DFT results

GeSi3 (C2/m), -0.75% uniaxial strain along [100]; HSE06@PBE; calculated band gap 1.06 eV